First-principles data

According to hybrid DFT (HSE06), Ho2SeS2 (#5) (remark: 4f levels left out) has a theoretical least direct gap of 3.24 eV.
At the r2SCAN+rVV10 level, TlCuTa2S4 (#160) shows a volume of 19.0 Å³ per atom.
According to DFT (r2SCAN), SrCdSn (#186) has a shear modulus of 29.7 GPa and a Young's modulus of 71.6 GPa.
At the hybrid DFT (HSE06) level, LuGeTaO6 (P312) shows a theoretical band gap of 5.11 eV.
According to DFT (r2SCAN), Rb4Ti4Si3O16 (#160) has a density of 3.14 g/cm³, an energy above competing phases of 20 meV/atom and a cohesive energy of 5.98 eV/atom.
At the DFT (r2SCAN) level, Sc3RhC4 (Immm) shows a density of 5.12 g/cm³, an energy above competing phases of -23 meV/atom, a cohesive energy of 6.61 eV/atom and a states at Fermi level of 0.31 per eV per atom.
At the DFT (r2SCAN) level, SrCaCu2O4 (#123) shows an energy of formation of -1.97 eV per atom.
According to DFT (r2SCAN), Li4NiCu7Si4 (#215) has a volume of 11.4 Å³ per atom.
According to PBEsol+DMFT at 600 K with a fixed double counting, VFeNiZn (F-43m) (double counting: fixed, kelvin: 600) has a magnetic ions' share of the states at the poorer edge of the gap by DMFT, taken as 0 if there is no gap or a wide band sets it of 0.0 %.
At the DFT (r2SCAN) level, Na9PdO5 (#160) shows a volume of 14.8 Å³ per atom.
According to DFT (r2SCAN), ordered Na0.5Li0.5O2 (#5) (remark: the magnetic order is undecided) has a net moment of 0.33 μB per atom.
At the DFT (r2SCAN) level, Lu2Ir3B6 (Cmmm) shows a net moment of 0.00 μB per atom.